Crystal & Space group & Functional & Result & measured \\
\hline
Ca2Bi2O7 & Imma, no. 74 & r2SCAN & density 6.52 g/cm³; energy above competing phases -19 meV/atom; cohesive energy 4.46 eV/atom & - \\
Mg4HgAl2Te4Se4 & I-4m2 & r2SCAN+rVV10 & density 4.34 g/cm³; energy above competing phases 80 meV/atom; cohesive energy 3.34 eV/atom & - \\
Mn5FeCo2Ni4 & P4/mmm, no. 123 & r2SCAN & density 7.81 g/cm³; energy above competing phases 60 meV/atom; cohesive energy 4.29 eV/atom; states at Fermi level 0.52 per eV per atom & - \\
CdO & Fm-3m & r2SCAN+rVV10 & density 8.28 g/cm³; energy above competing phases -347 meV/atom; cohesive energy 3.40 eV/atom & density 8150 kg/m³ (cubic, 298 K), cohesive energy 3.1916 eV per atom (cubic, 0 K) \\
Mg2TiO4 (dimagnesium titanate) & Cmmm, no. 65 & r2SCAN & density 3.57 g/cm³; cohesive energy 5.87 eV/atom & Mg2TiO4 (spinel, Fd-3m): density 3.53 g/cm³ (X-ray density) \\
Th2Zr2Ir & I4/mmm, no. 139 & r2SCAN & density 11.15 g/cm³; energy above competing phases 232 meV/atom; cohesive energy 6.31 eV/atom; states at Fermi level 0.79 per eV per atom & - \\
Th2Ti2Cu2O & I4/mmm, no. 139 & r2SCAN & density 9.13 g/cm³; energy above competing phases 101 meV/atom; cohesive energy 5.44 eV/atom; states at Fermi level 0.85 per eV per atom & - \\
Tl7CaCd12Te8F17 & Imm2, no. 44 & r2SCAN+rVV10 & density 6.69 g/cm³; cohesive energy 3.24 eV/atom & - \\
rock-salt scandium monoantimonide & Fm-3m, no. 225 & r2SCAN & density 5.44 g/cm³; cohesive energy 4.41 eV/atom; states at Fermi level 0.144 per eV per atom & cohesive energy 774 kJ/mol (heats of formation) \\
Nb9Zn3Ga2C4 & P-6m2, no. 187 & r2SCAN & density 7.57 g/cm³; energy above competing phases 99 meV/atom; cohesive energy 5.91 eV/atom; states at Fermi level 0.38 per eV per atom & - \\
Mo3N2 & R-3c, no. 167 & rev-vdW-DF2 & density 9.25 g/cm³; energy above competing phases 76 meV/atom; states at Fermi level 0.62 per eV per atom & - \\
Mn2Fe3Be & P63/mmc, no. 194 & r2SCAN & density 6.64 g/cm³; energy above competing phases 136 meV/atom; cohesive energy 3.97 eV/atom; states at Fermi level 0.75 per eV per atom & - \\
Th6In2O & Fm-3m, no. 225 & r2SCAN & density 10.85 g/cm³; energy above competing phases 202 meV/atom; cohesive energy 5.50 eV/atom; states at Fermi level 1.36 per eV per atom & - \\
D019 ZrNi3 & P63/mmc, no. 194 & r2SCAN & density 8.65 g/cm³; energy above competing phases -32 meV/atom; cohesive energy 5.35 eV/atom; states at Fermi level 0.33 per eV per atom & density 8.3 g/cm³ \\
Mg2Ru2Si & C2/c, no. 15 & r2SCAN & density 5.54 g/cm³; energy above competing phases 168 meV/atom; cohesive energy 4.34 eV/atom; states at Fermi level 0.53 per eV per atom & - \\
Hf6NiAlSb & P-62c, no. 190 & r2SCAN & density 11.82 g/cm³; energy above competing phases 6 meV/atom; cohesive energy 5.89 eV/atom; states at Fermi level 0.56 per eV per atom & - \\
NaLiSi4N6 & P31 & r2SCAN & density 3.10 g/cm³; energy above competing phases 28 meV/atom; cohesive energy 5.41 eV/atom & - \\
Zr2N & P-3m1 & r2SCAN & density 6.65 g/cm³; cohesive energy 6.73 eV/atom; states at Fermi level 0.634 per eV per atom & - \\
Hf5Ir2Sb & I4/mcm, no. 140 & r2SCAN & density 14.17 g/cm³; cohesive energy 6.77 eV/atom; states at Fermi level 0.885 per eV per atom & - \\
Ge (germanium) & - & r2SCAN & density 5.28 g/cm³; energy above competing phases 1 meV/atom; cohesive energy 3.88 eV/atom & density 5.3 g/cm³ (diamond, 300 K), cohesive energy 374.5 kJ/mol (heat of sublimation) \\
Ga7AlSb8 & F-43m & r2SCAN+rVV10 & density 5.42 g/cm³; energy above competing phases 1 meV/atom; cohesive energy 3.17 eV/atom & - \\
CdAs2 & I4122 & r2SCAN+rVV10 & density 5.83 g/cm³; energy above competing phases -25 meV/atom; cohesive energy 2.62 eV/atom & density 5.88 g/cm³ (tetragonal) \\
Al2Si8C9O & Cm, no. 8 & r2SCAN+rVV10 & density 3.19 g/cm³; energy above competing phases 66 meV/atom; cohesive energy 6.41 eV/atom & - \\
TaV2WB2 & Amm2, no. 38 & r2SCAN & density 11.58 g/cm³; energy above competing phases 85 meV/atom; cohesive energy 6.87 eV/atom; states at Fermi level 0.38 per eV per atom & - \\
ScTi3V4Mo4B8C4 & Cmmm, no. 65 & r2SCAN & density 6.21 g/cm³; cohesive energy 6.56 eV/atom; states at Fermi level 0.465 per eV per atom & - \\
ZnSbP & P41212, no. 92 & r2SCAN & density 4.77 g/cm³; energy above competing phases 50 meV/atom; cohesive energy 2.63 eV/atom & - \\
Ta3C2 & R-3m, no. 166 & r2SCAN & density 14.77 g/cm³; energy above competing phases 1 meV/atom; cohesive energy 8.53 eV/atom; states at Fermi level 0.25 per eV per atom & - \\
BeGeN2 & I-42d & r2SCAN & density 4.93 g/cm³; energy above competing phases 6 meV/atom; cohesive energy 5.05 eV/atom & - \\
Li2HfO3 & C2/c & r2SCAN & density 6.69 g/cm³; energy above competing phases -23 meV/atom; cohesive energy 6.01 eV/atom & Li2HfO3 (Cc): density 6.54 g/cm³ (directly measured, not X-ray density) \\
LaSc26Bi13 & P4mm, no. 99 & r2SCAN+rVV10 & density 6.76 g/cm³; energy above competing phases 23 meV/atom; cohesive energy 4.33 eV/atom; states at Fermi level 0.59 per eV per atom & - \\
Hf(CN2)2 (hafnium carbodiimide) & Pbcn, no. 60 & r2SCAN & density 3.79 g/cm³; energy above competing phases 24 meV/atom; cohesive energy 6.46 eV/atom & - \\
TiW2B6 & R-3m, no. 166 & r2SCAN & density 9.96 g/cm³; cohesive energy 7.03 eV/atom; states at Fermi level 0.258 per eV per atom & - \\